Computed values

Crystal  Case  Method  Remark  log k (base 10, s⁻¹), 100 °C  log k (base 10, s⁻¹), 200 °C  log k (base 10, s⁻¹), 300 °C  log k (base 10, s⁻¹), 400 °C
amorphous SiO2 with 4.1 OH per nm²  reaction O-H* + O-SiPh(OMe)2* → (O)2SiPh(OMe)* + MeOH (later ligand exchange; following O-H* + SiPh(OMe)3 → O-SiPh(OMe)2* + MeOH; the grafted Si is bonded to one O of the surface), 1.45 nm² cell  transition-state theory on ωB97M-V//r2SCAN+rVV10  r2SCAN+rVV10 missed its lab check on barriers; a lower path may exist; may be largely strain; one patch of a glass that a learned potential made  -12.1  -7.0  -3.7  -1.3